Simulation summary

Q: What does DFT (r2SCAN) give for PtB (platinum monoboride) (space group R-3m)?
A: The first-neighbor distance r(B–B) is 2.03 Å and the Pt–B nearest-neighbor distance is 2.12 Å.

Q: What does DFT (r2SCAN) give for BiZnAu4 (space group P4/mmm)?
A: The Au–Zn nearest-neighbor distance is 2.73 Å, the first-neighbor distance r(Au–Au) is 2.85 Å and the Au–Bi nearest-neighbor distance is 3.17 Å.

Q: What does DFT (r2SCAN) give for AlYSr (space group Cmcm)?
A: The first-neighbor distance r(Al–Al) is 2.66 Å, the Y–Al nearest-neighbor distance is 3.12 Å and the Sr–Al nearest-neighbor distance is 3.38 Å.

Task: estimate the DFT (r2SCAN) result for AuAgPtBa6 (space group P-31c).
Answer: Ba–Pt nearest-neighbor distance 3.15 Å, Ba–Au nearest-neighbor distance 3.27 Å and Ba–Ag nearest-neighbor distance 3.42 Å

Q: What does DFT (r2SCAN) give for AgV2S4 (space group C2/m)?
A: The V–S nearest-neighbor distance is 2.34 Å and the Ag–S nearest-neighbor distance is 2.70 Å.

Task: estimate the r2SCAN+rVV10 result for TaOBrCl2 (space group C2/m).
Answer: Ta–O nearest-neighbor distance 1.91 Å, Ta–Cl nearest-neighbor distance 2.28 Å and Ta–Br nearest-neighbor distance 2.43 Å

Q: What does r2SCAN+rVV10 give for C4H2ClF6N3O (space group P-1)?
A: The H–O nearest-neighbor distance is 0.99 Å, the H–N nearest-neighbor distance is 1.02 Å, the C–N nearest-neighbor distance is 1.27 Å, the C–F nearest-neighbor distance is 1.33 Å and the C–Cl nearest-neighbor distance is 1.72 Å.

Task: estimate the DFT (r2SCAN) result for Fr2KInF6 (space group Fm-3m).
Answer: In–F nearest-neighbor distance 2.09 Å, K–F nearest-neighbor distance 2.58 Å and Fr–F nearest-neighbor distance 3.31 Å

Task: estimate the DFT (r2SCAN) result for alpha-PtZr.
Answer: Zr–Pt nearest-neighbor distance 2.77 Å

Q: What does DFT (r2SCAN) give for In14Mg20Ba3 (space group Pm-3m)?
A: The Mg–In nearest-neighbor distance is 2.94 Å and the Ba–Mg nearest-neighbor distance is 3.69 Å.

Q: What does r2SCAN+U give for MoV2BaO8 (space group C2/m)?
A: The V–O nearest-neighbor distance is 1.64 Å, the Mo–O nearest-neighbor distance is 1.98 Å and the Ba–O nearest-neighbor distance is 2.82 Å.

Task: estimate the DFT (r2SCAN) result for RhAgLiF5 (space group C2/c).
Answer: Li–F nearest-neighbor distance 1.85 Å, Rh–F nearest-neighbor distance 1.98 Å and Ag–F nearest-neighbor distance 2.40 Å

Task: estimate the DFT (r2SCAN) result for Y6O5F8 (space group P2_1/c).
Answer: Y–O nearest-neighbor distance 2.15 Å and Y–F nearest-neighbor distance 2.23 Å

Task: estimate the r2SCAN+rVV10 result for InGdBa2S5 (space group Cmc2_1).
Answer: In–S nearest-neighbor distance 2.40 Å, Gd–S nearest-neighbor distance 2.66 Å and Ba–S nearest-neighbor distance 3.14 Å

Q: What does DFT (r2SCAN) give for Ga2Ag10Sr (space group Fmmm)?
A: The first-neighbor distance r(Ag–Ag) is 2.69 Å, the first-neighbor distance r(Ga–Ga) is 2.69 Å, the Ag–Ga nearest-neighbor distance is 2.72 Å and the Sr–Ag nearest-neighbor distance is 3.37 Å.

Q: What does DFT (r2SCAN) give for Cu6La6O17 (space group P312)?
A: The Cu–O nearest-neighbor distance is 1.84 Å and the La–O nearest-neighbor distance is 2.16 Å.